* gas-phase ligand-exchange reaction RhCl3 + SiH2Cl2 → RhHCl2 + SiHCl3: PBE0-D3(BJ)//ωB97X-D3(BJ) (remark: not checked against measurements; a ground state's spin is unsure) ΔH_rxn at 298 K -119.7 kJ/mol
* gas-phase ligand exchange BBr3 + Al(N(CH3)2)3 → BBr2N(CH3)2 + Al(N(CH3)2)2Br: r2SCAN-D4//ωB97X-D3(BJ) (remark: not checked against measurements) ΔH_rxn at 298 K -157.5 kJ/mol
* gas-phase proton-transfer reaction SiI2(OCH3)2 + HI → SiI3OCH3 + CH3OH: ωB97M-V//ωB97X-D3(BJ) ΔH_rxn at 298 K 47.7 kJ/mol, molar Gibbs energy change on reaction at 100 °C and a pressure of 1 bar 38.6 kJ/mol, molar Gibbs energy change on reaction at 200 °C and a pressure of 1 bar 36.3 kJ/mol, molar Gibbs energy change on reaction at 300 °C and a pressure of 1 bar 34.0 kJ/mol, molar Gibbs energy change on reaction at 400 °C and a pressure of 1 bar 31.8 kJ/mol
* gas-phase proton-transfer reaction SiCl2(NH2)2 + NH3 → SiCl(NH2)3 + HCl: PW6B95-D3(BJ)//ωB97X-D3(BJ) ΔH_rxn at 298 K 35.1 kJ/mol
* gas-phase ligand-exchange reaction HfHF3 + BH3 → HfH2F2 + BH2F: ωB97M-V//ωB97X-D3(BJ) (remark: not checked against measurements) ΔH_rxn at 298 K 79.3 kJ/mol, molar Gibbs energy change on reaction at 100 °C and a pressure of 1 bar 73.6 kJ/mol, molar Gibbs energy change on reaction at 200 °C and a pressure of 1 bar 72.1 kJ/mol, molar Gibbs energy change on reaction at 300 °C and a pressure of 1 bar 70.7 kJ/mol, molar Gibbs energy change on reaction at 400 °C and a pressure of 1 bar 69.4 kJ/mol
* vapor-phase oxidative addition (OA) step Pt(CH3)2(CO)2 + Si2H6 → Pt(SiH3)2(CH3)2(CO)2: PW6B95-D3(BJ)//ωB97X-D3(BJ) (remark: the same calculation in ωB97M-V missed its lab check on transition metals' reaction enthalpies) ΔH_rxn at 298 K -10.1 kJ/mol
* gas-phase ligand-exchange reaction IrHF5 + BH3 → IrH2F4 + BH2F: r2SCAN-D4//ωB97X-D3(BJ) (remark: not checked against measurements; a species has a lower, rearranged form; strong spin-orbit coupling is left out) ΔH_rxn at 298 K -227.4 kJ/mol
* gas-phase silylation reaction Zr(N(CH3)2)4 + SiH4 → Zr(N(CH3)2)3(SiH3) + HN(CH3)2: r2SCAN-D4//ωB97X-D3(BJ) (remark: not checked against measurements) ΔH_rxn at 298 K 78.8 kJ/mol
* gas-phase proton-transfer reaction IrH2F4 + H2 → IrH3F3 + HF: ωB97M-V//ωB97X-D3(BJ) (remark: this method missed its lab check on transition metals' reaction enthalpies; a species has a lower, rearranged form; strong spin-orbit coupling is left out; a species is a high-lying quartet, not what would really form) ΔH_rxn at 298 K 58.6 kJ/mol, molar Gibbs energy change on reaction at 100 °C and a pressure of 1 bar 46.9 kJ/mol, molar Gibbs energy change on reaction at 200 °C and a pressure of 1 bar 44.2 kJ/mol, molar Gibbs energy change on reaction at 300 °C and a pressure of 1 bar 41.8 kJ/mol, molar Gibbs energy change on reaction at 400 °C and a pressure of 1 bar 39.5 kJ/mol
* gas-phase ligand exchange Rh(EtCp)(CO)2 + Al(CH3)3 → Rh(CH3)(CO)2 + Al(EtCp)(CH3)2: PW6B95-D3(BJ)//ωB97X-D3(BJ) (remark: not checked against measurements) ΔH_rxn at 298 K 144.7 kJ/mol
* gas-phase proton-transfer reaction WO(NH2)Cl3 + NH3 → WO(NH2)2Cl2 + HCl: PBE0-D3(BJ)//ωB97X-D3(BJ) (remark: the same calculation in ωB97M-V missed its lab check on transition metals' reaction enthalpies) ΔH_rxn at 298 K 13.3 kJ/mol
* gas-phase proton-transfer reaction MoClF3 + HF → MoF4 + HCl: PW6B95-D3(BJ)//ωB97X-D3(BJ) (remark: the same calculation in ωB97M-V missed its lab check on transition metals' reaction enthalpies) ΔH_rxn at 298 K 17.4 kJ/mol
* gas-phase proton-transfer reaction Hf(CH3O)4 + CH3CH2OH → Hf(CH3CH2O)(CH3O)3 + CH3OH: ωB97M-V//ωB97X-D3(BJ) (remark: this method missed its lab check on transition metals' reaction enthalpies) ΔH_rxn at 298 K -0.6 kJ/mol, molar Gibbs energy change on reaction at 100 °C and a pressure of 1 bar -3.7 kJ/mol, molar Gibbs energy change on reaction at 200 °C and a pressure of 1 bar -4.5 kJ/mol, molar Gibbs energy change on reaction at 300 °C and a pressure of 1 bar -5.4 kJ/mol, molar Gibbs energy change on reaction at 400 °C and a pressure of 1 bar -6.2 kJ/mol
* gas-phase abstraction TaH3Cp2 + O → TaH2Cp2 + OH: ωB97M-V//ωB97X-D3(BJ) (remark: this method missed its lab check on transition metals' reaction enthalpies; strong spin-orbit coupling is left out) ΔH_rxn at 298 K -170.7 kJ/mol, molar Gibbs energy change on reaction at 100 °C and a pressure of 1 bar -181.9 kJ/mol, molar Gibbs energy change on reaction at 200 °C and a pressure of 1 bar -184.9 kJ/mol, molar Gibbs energy change on reaction at 300 °C and a pressure of 1 bar -187.9 kJ/mol, molar Gibbs energy change on reaction at 400 °C and a pressure of 1 bar -190.8 kJ/mol
* the gas-phase protolysis Ta(OH)F4 + H2O → Ta(OH)2F3 + HF: PW6B95-D3(BJ)//ωB97X-D3(BJ) (remark: the same calculation in ωB97M-V missed its lab check on transition metals' reaction enthalpies) ΔH_rxn at 298 K 30.4 kJ/mol
* gas-phase reaction SnCl2 + (CH3)3CNH2 → Sn((CH3)3CNH)Cl + HCl: CCSD(T)//ωB97X-D3(BJ) ΔH_rxn at 298 K 61.5 kJ/mol
* vapor-phase oxidative addition (OA) step IrH(CO)3 + SiH2Cl2 → IrH(SiH2Cl)Cl(CO)3: r2SCAN-D4//ωB97X-D3(BJ) (remark: the same calculation in ωB97M-V missed its lab check on transition metals' reaction enthalpies) ΔH_rxn at 298 K -34.6 kJ/mol
* gas-phase proton-transfer reaction SnCl2 + HBr → SnBrCl + HCl: ωB97M-V//ωB97X-D3(BJ) ΔH_rxn at 298 K -10.3 kJ/mol, molar Gibbs energy change on reaction at 100 °C and a pressure of 1 bar -12.0 kJ/mol, molar Gibbs energy change on reaction at 200 °C and a pressure of 1 bar -12.4 kJ/mol, molar Gibbs energy change on reaction at 300 °C and a pressure of 1 bar -12.8 kJ/mol, molar Gibbs energy change on reaction at 400 °C and a pressure of 1 bar -13.2 kJ/mol
* gas-phase proton-transfer reaction NbCl2F3 + HCl → NbCl3F2 + HF: r2SCAN-D4//ωB97X-D3(BJ) (remark: the same calculation in ωB97M-V missed its lab check on transition metals' reaction enthalpies) ΔH_rxn at 298 K 28.9 kJ/mol
* gas-phase oxidative addition Rh(C2H4)2(acac) + H2O → RhH(C2H4)2(acac)(OH), acac = pentane-2,4-dionate, acac: acetylacetonate: ωB97M-V//ωB97X-D3(BJ) (remark: this method missed its lab check on transition metals' reaction enthalpies) ΔH_rxn at 298 K 90.2 kJ/mol
* gas-phase protolysis Cu(P(CH3)3)Cp + CH3OH → Cu(P(CH3)3)(CH3O) + CpH: PW6B95-D3(BJ)//ωB97X-D3(BJ) (remark: the same calculation in ωB97M-V missed its lab check on transition metals' reaction enthalpies) ΔH_rxn at 298 K 86.4 kJ/mol
* the gas-phase protolysis Pt(CH3)2(cod) + CH3CH(CH3)OH → Pt(CH3CH(CH3)O)(CH3)(cod) + CH4, cod: 1,5-cyclooctadiene: ωB97M-V//ωB97X-D3(BJ) (remark: this method missed its lab check on transition metals' reaction enthalpies) ΔH_rxn at 298 K -27.5 kJ/mol, molar Gibbs energy change on reaction at 100 °C and a pressure of 1 bar -8.3 kJ/mol, molar Gibbs energy change on reaction at 200 °C and a pressure of 1 bar -2.4 kJ/mol, molar Gibbs energy change on reaction at 300 °C and a pressure of 1 bar 3.7 kJ/mol, molar Gibbs energy change on reaction at 400 °C and a pressure of 1 bar 10.0 kJ/mol
* protolytic ligand substitution of Ti(CH3)Cl3(g) with (CH3)3CNH2(g) that produces Ti((CH3)3CNH)(CH3)Cl2(g) and releases HCl(g): r2SCAN-D4//ωB97X-D3(BJ) (remark: the same calculation in ωB97M-V missed its lab check on transition metals' reaction enthalpies) ΔH_rxn at 298 K 59.7 kJ/mol
* the gas-phase protolysis Ni(CH2CHCH2)2 + CH3C(O)OH → Ni(CH2CHCH2)(CH3C(O)O) + CH3CHCH2: r2SCAN-D4//ωB97X-D3(BJ) (remark: the same calculation in ωB97M-V missed its lab check on transition metals' reaction enthalpies) ΔH_rxn at 298 K -31.9 kJ/mol
* gas-phase reaction Ti(N(CH3)2)4 + Si(NH2)4 → Ti(N(CH3)2)3(NH2) + Si(NH2)3(N(CH3)2), second reactant: a molecular model of an amino group; surface modeled: silicon nitride: r2SCAN-D4//ωB97X-D3(BJ) (remark: not checked against measurements) ΔH_rxn at 298 K 16.4 kJ/mol
* gas-phase ligand-exchange reaction TaH(CH3O)4 + SiH4 → TaH2(CH3O)3 + SiH3OCH3: ωB97M-V//ωB97X-D3(BJ) (remark: not checked against measurements) ΔH_rxn at 298 K 64.3 kJ/mol, molar Gibbs energy change on reaction at 100 °C and a pressure of 1 bar 49.8 kJ/mol, molar Gibbs energy change on reaction at 200 °C and a pressure of 1 bar 45.6 kJ/mol, molar Gibbs energy change on reaction at 300 °C and a pressure of 1 bar 41.3 kJ/mol, molar Gibbs energy change on reaction at 400 °C and a pressure of 1 bar 37.0 kJ/mol
* gas-phase protolysis W((CH3)3CN)2(N(CH3)2)2 + N2H4 → W((CH3)3CN)2(N(CH3)2)(NH2NH) + HN(CH3)2: r2SCAN-D4//ωB97X-D3(BJ) (remark: the same calculation in ωB97M-V missed its lab check on transition metals' reaction enthalpies) ΔH_rxn at 298 K 0.3 kJ/mol
* gas-phase proton-transfer reaction TaH3F2 + H2 → TaH4F + HF: PBE0-D3(BJ)//ωB97X-D3(BJ) (remark: the same calculation in ωB97M-V missed its lab check on transition metals' reaction enthalpies) ΔH_rxn at 298 K 217.2 kJ/mol
* gas-phase reaction Ru(C2H5)Cp(CO)2 + Si(OH)2(OSiH3)2 → Ru(OSi(OH)(OSiH3)2)Cp(CO)2 + C2H6, second reactant: a molecular model of a geminal silanol; surface modeled: silica: PW6B95-D3(BJ)//ωB97X-D3(BJ) (remark: not checked against measurements) ΔH_rxn at 298 K -30.6 kJ/mol
* homogeneous gas reaction OsO4 + BCl3 → OsO3(BCl2O)Cl (addition route): PBE0-D3(BJ)//ωB97X-D3(BJ) (remark: not checked against measurements) ΔH_rxn at 298 K 25.4 kJ/mol
* the gas-phase protolysis Ni(dmap)2 + CH3OH → Ni(CH3O)(dmap) + Hdmap, Hdmap: 1-dimethylamino-2-propanol, dmap: 1-dimethylamino-2-propoxide: PW6B95-D3(BJ)//ωB97X-D3(BJ) (remark: the same calculation in ωB97M-V missed its lab check on transition metals' reaction enthalpies) ΔH_rxn at 298 K 85.1 kJ/mol
* the gas-phase ligand exchange MoCp2Cl2 + Si2H6 → MoHCp2Cl + SiH3SiH2Cl: PW6B95-D3(BJ)//ωB97X-D3(BJ) (remark: not checked against measurements) ΔH_rxn at 298 K -34.1 kJ/mol